{"compound": "AuTa4", "space_group": "Fmmm, #69", "method": "DFT-PBEsol", "lowest optical-branch frequency at the BZ center (negative for an imaginary mode) [cm⁻¹]": 30.06}
{"compound": "AuTi3", "space_group": "I4/mmm, #139", "method": "DFT-PBEsol", "remark": "doubtful", "⟨v_F⟩ [10⁵ m/s]": 1.804}
{"compound": "Be2CdHgTe4", "space_group": "I-4, #82", "method": "DFT-PBEsol", "bulk modulus B [GPa]": 50}
{"compound": "spinel nickel germanate", "system": "P = 8 GPa", "method": "DFT (r2SCAN)", "lowest optical-branch frequency at the BZ center (negative for an imaginary mode) [cm⁻¹]": 173.1}
{"compound": "Li3O4Rh", "space_group": "Cmmm, #65", "method": "revPBE0", "V/N [Å^3/atom]": 9}
{"compound": "Pb4SSe3", "space_group": "P4/mmm", "method": "hybrid DFT (HSE06)", "ρ [g/cc]": 7.934, "nearest-neighbor distance averaged over all atoms [Å]": 3.035, "a-axis length [Å]": 4.327, "unit cell dimension c [Å]": 12.27, "mean distance between the lead site and the 6 closest atoms [Å]": 3.062}
{"compound": "AgCu", "space_group": "P4/nmm, #129", "system": "lattice fixed to that of RhCu", "method": "DFT (r2SCAN)", "computed energy band gap [eV]": 0.0}
{"compound": "vacancy-ordered double perovskite rubidium hexabromostannate", "method": "DFT-PBEsol", "remark": "without LO-TO splitting", "top zone-centre optical mode [cm⁻¹]": 211}
{"compound": "Al2CuKSe4", "space_group": "I-4, #82", "method": "DFT (r2SCAN)", "V/N [Å^3/atom]": 25}
{"compound": "AgF2Na", "space_group": "P6_3/mmc, #194", "method": "hybrid DFT (HSE06)", "remark": "doubtful", "hole eff. mass (directional harmonic avg.) [mₑ]": 8.838}
{"compound": "ordered Ge0.25Si0.75C", "space_group": "P-4m2, #115", "method": "DFT-PBEsol", "formation energy per atom [eV/atom]": -0.1}
{"compound": "BWO", "space_group": "Aea2, #41", "system": "P = 2 GPa", "method": "HSE06+BSE", "binding energy of the lowest Q = 0 exciton [eV]": 0.379, "real part of the complex refractive index at 589 nm with excitonic effects": 2.502}
{"compound": "Co2Si2TaTi", "space_group": "Amm2, #38", "method": "PET-OMat-S (machine-learned potential)", "V/N [Å^3/atom]": 13}
{"compound": "Ge2S3Sn2Te", "space_group": "Amm2, #38", "method": "rVV10", "ρ [g/cc]": 4.901, "nearest-neighbor distance averaged over all atoms [Å]": 2.597, "a-axis length [Å]": 8.416, "lattice constant b [Å]": 4.187, "unit cell dimension c [Å]": 11.66, "mean distance between the germanium site and the 5 closest atoms [Å]": 2.888}
{"compound": "AgTaS3", "space_group": "Cmcm", "method": "hybrid DFT (HSE06)", "remark": "doubtful", "computed minimum direct band gap [eV]": 0.850}
{"compound": "ordered Ga0.5Al0.5Sb", "space_group": "R3m, #160", "method": "DFT-PBEsol", "V/N [Å^3/atom]": 29}
{"compound": "C3Ca3Se", "space_group": "P-6m2, #187", "method": "DFT (r2SCAN)", "formation energy per atom [eV/atom]": -0.8}
{"compound": "manganese(II) selenide", "space_group": "Cmc2_1, #36", "method": "r²SCANh", "net magnetic moment μ [μB per atom]": 0.0}
{"compound": "Mg4CdO5", "space_group": "I4/m", "method": "PET-MAD-S 1.6 (machine-learned potential)", "second-order elastic constant C44 [GPa]": 117.5, "Poisson's ratio (Voigt–Reuss–Hill average)": 0.223, "aggregate compressional wave velocity V_P [km/s]": 7.849, "polycrystalline transverse sound velocity [km/s]": 4.689, "θ_D from the mean sound velocity [K]": 713.8}
{"compound": "Al2BInN4", "space_group": "P-42m, #111", "system": "P = 5 GPa", "method": "HSE06+BSE", "real part of the complex refractive index at 589 nm with excitonic effects": 2.413}
{"compound": "CLa3Tl", "space_group": "Pm-3m, #221", "method": "PET-OMAD-S (machine-learned potential)", "V/N [Å^3/atom]": 28}
{"compound": "AlB2GaN4", "space_group": "Amm2, #38", "method": "DFT (r2SCAN)", "formation energy per atom [eV/atom]": -0.9}
{"compound": "In2NZr6", "space_group": "Fm-3m, #225", "method": "PET-OMAD-S (machine-learned potential)", "remark": "without LO-TO splitting", "top zone-centre optical mode [cm⁻¹]": 518}
{"compound": "In3Ti", "space_group": "I4/mmm, #139", "method": "HSE12s", "θ_D from the mean sound velocity [K]": 289.0}
{"compound": "S8SnSr6", "space_group": "Fm-3m, #225", "system": "lattice fixed to that of Ca6SnS8", "method": "DFT (r2SCAN)", "lowest optical-branch frequency at the BZ center (negative for an imaginary mode) [cm⁻¹]": 65.35, "mean high-frequency relative permittivity": 4.724, "isotropically averaged refractive index n(λ → ∞)": 2.174, "Δn (n_e − n_o)": 0.000}
{"compound": "AgAu2Ga2Lu", "space_group": "P-3m1, #164", "method": "MACE-MPA-0 (machine-learned potential)", "second-order elastic constant C44 [GPa]": 17.09, "Poisson's ratio (Voigt–Reuss–Hill average)": 0.372, "aggregate compressional wave velocity V_P [km/s]": 3.143, "polycrystalline transverse sound velocity [km/s]": 1.418, "θ_D from the mean sound velocity [K]": 179.0}
{"compound": "PbSi2Sn", "space_group": "R3m, #160", "method": "hybrid DFT (HSE06)", "density of states N(E) averaged over approximately E_F ± 0.4 eV [states/eV per atom]": 0.145}
{"compound": "Rh4CuAl5", "space_group": "P-6m2", "method": "DFT-PBEsol", "V/N [Å^3/atom]": 14}
{"compound": "CaMg3", "space_group": "Fm-3m, #225", "method": "hybrid DFT (HSE06)", "remark": "doubtful: it includes the strain energy of another functional's geometry", "formation energy per atom [eV/atom]": 0.0}
{"compound": "AuSiSr2", "space_group": "Amm2, #38", "method": "DFT (r2SCAN)", "ρ [g/cc]": 5.683, "nearest-neighbor distance averaged over all atoms [Å]": 2.852, "a-axis length [Å]": 4.539, "lattice constant b [Å]": 4.816, "unit cell dimension c [Å]": 10.70, "mean distance between the gold site and the 2 closest atoms [Å]": 2.515}
{"compound": "Hg7MgSSe7", "space_group": "P3m1, #156", "system": "lattice fixed to that of MgCd7SSe7", "method": "DFT-PBEsol", "remark": "without LO-TO splitting", "top zone-centre optical mode [cm⁻¹]": 293}
{"compound": "BaMgCu", "space_group": "P4/nmm", "method": "hybrid DFT (HSE06)", "density of states N(E) averaged over approximately E_F ± 0.2 eV [states/eV per atom]": 0.769}